W2RhAg (space group P4/mmm, No. 123) by r2SCAN -> ΔEf 0.42 eV atom⁻¹
Sb3TeS (space group P2/m, No. 10), superlattice, 1/1 stacking by PET-OMat-S (machine-learned potential) -> ΔEf -0.05 eV atom⁻¹
Ba2CaMgCd2Sb2As2 (space group Cm) by HSE06 -> ΔEf -0.91 eV atom⁻¹
ordered Sr0.5Ca0.5Ir (space group Pmc2_1, No. 26) by mBEEF (remark: doubtful: it includes the strain energy of another functional's geometry) -> ΔEf -0.24 eV atom⁻¹
Zn4S2TeSe (space group I-4), 1 + 1 superlattice by HSE06 -> ΔEf -0.81 eV atom⁻¹
ordered CaSi0.5Ge0.5O3 (space group Fm-3m, No. 225), superlattice, 1/1 stacking by r2SCAN -> ΔEf -2.75 eV atom⁻¹
HfRh2AsP (space group P3m1), 1 + 1 superlattice by PET-OMat-S (machine-learned potential) -> ΔEf -0.77 eV atom⁻¹
Ba2Mg4Au2ZnCd (space group P4mm), 1 + 1 superlattice by PBEsol -> ΔEf -0.39 eV atom⁻¹
ordered Sr3Sn0.5Si0.5O (space group P4/mmm, No. 123), superlattice, 2/2 stacking by N12 -> ΔEf -1.28 eV atom⁻¹
3R-niobium(IV) sulfide by rVV10 -> ΔEf -1.17 eV atom⁻¹ [lab value: NbS2 (phase not stated): formation enthalpy -356 kJ/mol (298.15 K)]
TiRhCu2Ni2 (space group Imm2, No. 44), superlattice, 1/1 stacking by SOGGA -> ΔEf -0.23 eV atom⁻¹
GaAlO2 (space group R-3m) by rSCAN (remark: doubtful: it includes the strain energy of another functional's geometry) -> ΔEf -2.48 eV atom⁻¹
NbPd (space group P4/nmm, No. 129) by r2SCAN -> ΔEf -0.30 eV atom⁻¹
MoFe3Co (space group Cm, No. 8) by MACE-MPA-0 (machine-learned potential) -> ΔEf 0.08 eV atom⁻¹
Sr2CaIn2Sb4 (space group C2/m, No. 12) by rMS-RPBEl (remark: doubtful: it includes the strain energy of another functional's geometry) -> ΔEf -0.66 eV atom⁻¹
ZrCuSiAs-type LaZnAsO by r2SCAN -> ΔEf -2.12 eV atom⁻¹